Computed values

Formula; System; Functional; Remark; log D (base 10, D in cm²/s) for the +2 charge state at 100 °C; log D (base 10, D in cm²/s) for the +2 charge state at 200 °C; log D (base 10, D in cm²/s) for the +2 charge state at 300 °C; log D (base 10, D in cm²/s) for the +2 charge state at 400 °C
an O vacancy in amorphous InGaZnO4 of low density (5.24 g/cm³); 168-atom sample no. 6; HSE06 + transition-state theory with r2SCAN prefactors; "a learned potential made the glass; not checked against measurements; corrected for the glass's own relaxation"; -24.6; -19.4; -16.1; -13.8